DFT results

monoclinic Li3PaS4 [P2/c, No. 13] | r2SCAN+rVV10 | E_form: -1.70 eV atom⁻¹
trigonal Cd2ZnO3 [P-3m1, No. 164] | HSE06+D3 | E_form: -1.18 eV atom⁻¹